{"formula": "U3Pd2PtIn3", "sg": "P-6, hexagonal", "xc": "MACE-MPA-0 (machine-learned potential)", "ΔH_f [eV atom⁻¹]": -0.30}